Simulation summary

rhombohedral Sn3(PO4)F3 in R3, No. 146
functional: r2SCAN+rVV10
remark: with a line 92% as strong at 262 cm⁻¹
wavenumber of the most intense Raman band in the 120–400 cm⁻¹ region: 381 cm^-1

trigonal copper titanium selenide (CuTiSe2) in P-3m1, No. 164
functional: GGA-PBE
calculated bandgap energy: 0.0 eV

orthorhombic copper mercury sulfide (Cu2HgS3) in Imm2, No. 44
functional: r²SCAN
calculated density: 5.94 g/cm^3
formation energy ΔE_cp relative to the most competing phases: 44 meV/atom
density of states at the Fermi energy: 0.61 per eV per atom

tetragonal Y-Cd-Sn compound YCdSn2 in P4/mmm, No. 123
functional: GGA-PBE
ΔE_f: -0.5 eV/atom

cubic europium boride (EuB6) in Pm-3m, No. 221
functional: r²SCAN
remark: the magnetic order is undecided
maximum on-site magnetic moment: 6.73 Bohr magnetons
magnetization: 1.11 T
unsigned degree of spin polarisation at E_F: 85 %
min(E_non-FM) − E_FM: 4 meV per magnetic atom
observed: saturation magnetisation 1.1 T (low temperature)

orthorhombic lithium rhodium fluoride (LiRhF4) in Cmmm, No. 65
functional: r²SCAN
total magnetic moment per atom: 0.0 μB per atom

tetragonal beryllium gallium aluminum selenide (BeGaAlSe4) in I-4, No. 82
functional: Boltzmann equation in r2SCAN
wave-like tunneling fraction of the lattice thermal conductivity at room temperature from the Boltzmann transport equation with r2SCAN: 0.0 %
isotropic average of the lattice thermal conductivity tensor at room temperature (Boltzmann transport, r2SCAN meta-GGA): 12.99 W m⁻¹ K⁻¹
κ_ph anisotropy (most conductive over least conductive direction) at room temperature in r2SCAN: 1.2
lattice thermal conductivity along the least conductive direction at room temperature (r2SCAN): 12.08 W m⁻¹ K⁻¹
mean phonon Γ/ω (r2SCAN, 300 K): 0.6 %

triclinic cesium molybdenum sulfide (CsMo4S8) in P-1, No. 2
functional: r2SCAN+rVV10
calculated density: 4.04 g/cm^3
formation energy ΔE_cp relative to the most competing phases: 54 meV/atom
crystal binding energy relative to isolated atoms: 4.79 eV/atom
density of states at the Fermi energy: 0.16 per eV per atom

calcite-type GaBO3 in R-3c, No. 167
functional: r²SCAN
low-frequency dielectric constant: 10

orthorhombic lithium copper nitride (Li5CuN2) in Pmmm, No. 47
functional: r²SCAN
volume: 11 Å3/atom

KCaF3 in Pnma
functional: vdW-DF3-opt2
ΔE_f: -3.6 eV/atom

rhombohedral BaAuBH4 in R3m, No. 160
functional: HSE06
calculated bandgap energy: 2.8 eV

Pb2Pt3O8 in R-3m
functional: r²SCAN
calculated density: 9.73 g/cm^3
crystal binding energy relative to isolated atoms: 4.32 eV/atom

rhombohedral rubidium indium nitride (Rb3InN2) in R-3m, No. 166
functional: GGA-PBE
volume: 30 Å3/atom

vacancy-ordered double perovskite Cs2TeI6
functional: r2SCAN+rVV10
calculated Kane energy parameter of the lowest vertical band-to-band transition: 4.87 eV
calculated blueshift of the optical absorption onset from the electronic band gap: 0.34 eV

Y2CI2 in R-3m
functional: rev-vdW-DF2
calculated minimum direct energy gap: 0.80 eV

tetragonal Na-Au-Zn compound NaAuZn in P4/nmm, No. 129
functional: GGA-PBE
total magnetic moment per atom: 0.0 μB per atom

Li3AlF6 in R3
functional: r²SCAN
volume: 9 Å3/atom

orthorhombic calcium tin hydride (Ca3SnH2) in Cmcm, No. 63
functional: r²SCAN
effective mass of electrons: 0.31 m0

LuBe5 in P6/mmm, element: Lu
functional: PBEsol, harmonic
DFT-PBEsol per-axis ⟨u²⟩^(1/2) of Lu at T = 298 K: 0.067 Å

trigonal magnesium cadmium chloride (Mg2CdCl6) in P-31m, No. 162
functional: r2SCAN+rVV10
maximum zone-center phonon frequency without the nonanalytic correction: 315 cm^-1
wavenumber of the most intense Raman band in the 120–400 cm⁻¹ region: 243 cm^-1
Raman scattering efficiency of the strongest peak in the 120–400 cm⁻¹ range: 158.3 10⁻⁹ per cm and steradian
total Raman efficiency S_tot in the 120–400 cm⁻¹ window without LO lines: 183.0 10⁻⁹ per cm and steradian
integrated intensity of the strongest Raman peak between 120 and 400 cm⁻¹ relative to the whole spectrum: 86 %

orthorhombic NaAlSiS4 in I222, No. 23
functional: r2SCAN, for one domain at 0 K
absolute value of the piezoelectric charge constant d_33 along the c axis: 0.0 pC/N

orthorhombic PoO(OH)F in P212121, No. 19
functional: HSE06 with spin-orbit coupling
HSE06 band-gap energy (SOC included): 3.50 eV
HSE06 spin splitting at the valence band maximum: 15 meV
Rashba parameter at the valence band maximum (HSE06): 0.24 eV Å
HSE06 share of the spin texture along one axis near the VBM: 92 %
overall single-axis fraction of the VBM spin texture (HSE06): 92 %
conduction-band-edge spin splitting calculated with HSE06: 51 meV

monoclinic Cs3Rb(O2)2 in C2, No. 5
functional: DD-r2SCANH with spin-orbit coupling
smallest vertical gap relative to the band gap E_g, both from DD-r2SCANH: 0.00 eV